Computed values

Compound & System & Theory & Remark & Result \\
\hline
V(NEtMe)4 adsorbed on α-cristobalite SiO2(101) with 4.9 single silanols per nm² & intact molecule, surface coverage 0.61 nm^-2 & RPBE-D3//r²SCAN+rVV10 & the same calculation in r2SCAN+rVV10 missed its lab check & E$_{slab}$+ads − E$_{slab}$ − E$_{ads}$,free -1.04 eV \\
SiHMe3 adsorbed on hydroxylated α-Al2O3(0001), with 15.3 bridging OH per nm² & coverage 0.73 per nm², intact & rev-vdW-DF2//r²SCAN+rVV10 & not checked against measurements & E$_{slab}$+ads − E$_{slab}$ − E$_{ads}$,free -0.39 eV \\
AlH$_{2}$(Me-amd) adsorbed on the Ni(111) surface & Me-amd: N,N'-dimethylacetamidinate & r²SCAN+rVV10//rev-vdW-DF2 & the same calculation in rev-vdW-DF2 missed its lab check; some starts fell apart, so it may be short-lived & chemisorption or physisorption energy (negative if bound) -2.43 eV; ΔE$_{form}$ (ref. Al(s), CH$_{4}$(g), NH$_{3}$(g), H$_{2}$(g)) 2.32 eV \\
NH2 adsorbed on bare monoclinic ZrO2(-111) & coverage 0.75 per nm², intact & RPBE-D3//r²SCAN+rVV10 & not checked against measurements & E$_{slab}$+ads − E$_{slab}$ − E$_{ads}$,free -1.08 eV \\
NF3 adsorbed on bare anatase TiO2(101) & coverage 0.86 per nm², intact & ωB97M-V//r²SCAN+rVV10 & not checked against measurements; at best metastable, as a reacted form is lower in r2SCAN+rVV10 & E$_{slab}$+ads − E$_{slab}$ − E$_{ads}$,free -0.43 eV \\
EtCOOH adsorbed on bare Ge(100), with buckled dimers (p(2×2)) & intact molecule, surface coverage 0.78 nm^-2 & rev-vdW-DF2//r²SCAN+rVV10 & the same calculation in r2SCAN+rVV10 missed its lab check & E$_{slab}$+ads − E$_{slab}$ − E$_{ads}$,free -0.81 eV \\
Ru(C6H6)(chd) adsorbed on Ru(0001) precovered with 7.5 O per nm² & 1.59 nm² cell, chd: 1,3-cyclohexadiene & rev-vdW-DF2 & this method missed its lab check on clean surfaces & chemisorption or physisorption energy (negative if bound) -1.42 eV; shift in adsorption energy vs. the clean surface (positive if weaker) 0.34 eV \\
Ta(NMe2)5 adsorbed on bare Rh(111) & coverage 1.01 per nm², intact & rev-vdW-DF2 & the same calculation in r2SCAN+rVV10 missed its lab check; at best metastable, as a reacted form is lower in r2SCAN+rVV10 & E$_{slab}$+ads − E$_{slab}$ − E$_{ads}$,free -1.74 eV \\
pyrrole adsorbed on Si(100)-(2×1), with one Cl on each dimer atom & coverage 0.85 per nm², intact & ωB97M-V//r²SCAN+rVV10 & not checked against measurements & E$_{slab}$+ads − E$_{slab}$ − E$_{ads}$,free -0.29 eV \\
H$_{2}$ adsorbate on Ir(111) precovered with acetylacetonate (acac) at an areal density of 3.1 nm⁻² & 1.61 nm² cell, acac: acetylacetonate & optB88-vdW//rev-vdW-DF2 & the same calculation in rev-vdW-DF2 missed its lab check on clean surfaces; an adsorbed state may be short-lived; only a state on top of the layer, and a chemisorbed one may have been missed; it may split as it lands; the layer has a lower arrangement that the search missed; the search may have missed a lower arrangement of the layer & chemisorption or physisorption energy (negative if bound) -0.08 eV \\
MoO2Cl2 adsorbed on bare monoclinic HfO2(001) & coverage 0.95 per nm², intact & RPA+rSE@PBEsol//r²SCAN+rVV10 & not checked against measurements; partly dissociated, with a bond stretched by over 18%; the surface is metastable, as it has a lower form; at best metastable, as a reacted form is lower in r2SCAN+rVV10; a bond of the surface opens & E$_{slab}$+ads − E$_{slab}$ − E$_{ads}$,free -3.95 eV \\
SiH$_{3}$N(CH$_{3}$)$_{2}$ adspecies on the Si termination of Mo$_{3}$Si(110) & - & rev-vdW-DF2 & this method missed its lab check & chemisorption or physisorption energy (negative if bound) -2.26 eV; formation energy referenced to gas-phase CH$_{4}$, NH$_{3}$, SiH$_{4}$ and H$_{2}$ -0.64 eV \\